Calculated properties

* double perovskite Ca₂GaO₆Ta(0 0 1) surface, against: SiC: band alignment (HSE06, as a correction to r2SCAN) (remark: from the mean of two faces 2.0 eV apart; about 1.8 eV more on a face of like energy) barrier for holes from cubic SiC by HSE06 0.10 eV, limiting barrier from cubic SiC by HSE06 0.10 eV
* BGdO₃(0 1 1) surface (Pnma, #62), against: SiC: band alignment (HSE06, as a correction to r2SCAN) (remark: about 1.0 eV more on a face of like energy; the crystal distorts in a learned potential) barrier for holes from cubic SiC by HSE06 0.17 eV, limiting barrier from cubic SiC by HSE06 at the most stable face 0.17 eV